α-Pt<sub>2</sub>Si, partner: GaN(10-10); PBEsol with HSE06's edges; Schottky barrier for electrons against GaN(10−10) by PBEsol with HSE06's edges 1.58 eV; Schottky barrier for holes against GaN(10−10) by PBEsol with HSE06's edges 1.61 eV